Simulation summary

HSE06@PBE run on SnZnMgGeO6 (R3, rhombohedral), under 6 GPa finished: calculated lowest direct bandgap = 4.609 eV
DFT-PBEsol run on HgCdPBr (Pmm2, orthorhombic), +0.5% [010] uniaxial strain finished: calculated lowest direct bandgap = 1.055 eV
DFT-PBEsol run on Sn2ZrBa3O9 (P4/mmm, tetragonal) finished: calculated lowest direct bandgap = 1.838 eV
HSE06@PBE run on Ga4TeSe3 (P3m1, trigonal), strained +1.5% in shear between [1-100] and [0001] finished: calculated lowest direct bandgap = 1.072 eV
rev-vdW-DF2 run on SnGeSb4Te8 (C2/m, monoclinic), (100) plane strained biaxially by +1% (remark: doubtful: the gap is so narrow that the bands may be crossed or inverted) finished: calculated lowest direct bandgap = 0.092 eV
GW (G₀W₀@PBEsol) run on W2ZnMgO8 (P2, monoclinic) finished: calculated lowest direct bandgap = 4.715 eV
DFT-PBE run on YGaIn3N5 (R3m, rhombohedral) finished: calculated lowest direct bandgap = 0.197 eV
HSE06@PBE run on Ga3PAsSb (Imm2, orthorhombic), -1.2% [001] uniaxial strain finished: calculated lowest direct bandgap = 1.037 eV
HSE06@PBE run on MoWSSe3 (Cm, monoclinic), strained +1.8% in shear between [010] and [100] (remark: doubtful: the k-points may have missed a band edge, or a crossing of bands) finished: calculated lowest direct bandgap = 1.790 eV
PBE+D3(BJ) run on 3C-SiC (F-43m), +1% biaxial strain in the (001) plane finished: calculated lowest direct bandgap = 4.507 eV [expt.: unstrained SiC (3C, F-43m): smallest direct gap = 5.8 eV (X5v-X1c critical point transition, assigned with band calculation, reflectivity)]
AM05 run on YAlO3 (yttrium monoaluminate) (R-3c, rhombohedral) finished: calculated lowest direct bandgap = 5.125 eV
DFT-PBE run on RuOS (Pmn2_1, orthorhombic) finished: calculated lowest direct bandgap = 1.268 eV